{"formula": "baddeleyite-type HfO2", "case": "Mo_i, total magnetic moment 1 μB for q = +3 and 2 μB for q = +2, metastable configuration at q = +2", "xc": "HSE", "mass-weighted atomic displacement between the relaxed +3 and +2 charge states [amu^½ Å]": 4.98, "largest atomic displacement between the +3 and +2 charge states [Å]": 0.34}